formula & symmetry & system & theory & remark & result \\
\hline
Mn3Fe2NiAl6 & No. 65 & - & DFT (r2SCAN) & doubtful & net spin moment 0.56 μB per atom \\
ScZrSnN & No. 187 & keeping the ScTiSnN lattice & DFT (LDA) & - & DOS near EF (about ±0.2 eV) 0.315 states/eV per atom \\
LuInN2 & No. 141 & - & DD-r2SCANH & - & calculated minimum direct band gap 2.232 eV \\
LaYGe2 & Amm2 & - & DFT (PBEsol) & - & Hill-averaged Poisson ratio 0.249; isotropic aggregate VP 4.653 km/s; polycrystalline shear wave velocity 2.688 km/s; Debye temperature ΘD from the average sound velocity 307.4 K \\
Hf3P4 & I-43d & - & DFT (PBEsol) & - & formation energy per atom -1.09 eV per atom \\
tetragonal PbTiO3 & - & ε_biax = +2% in the (110) plane & evGW0@r2SCAN & - & calculated minimum direct band gap 4.400 eV \\
RhNi3Zn4 & No. 123 & - & hybrid DFT (HSE06) & - & average volume per atom 12.2 Å3/atom \\
Mg3ZnO4 & No. 47 & - & DFT (PBEsol) & without LO-TO splitting & top zone-centre optical mode 565 cm⁻¹ \\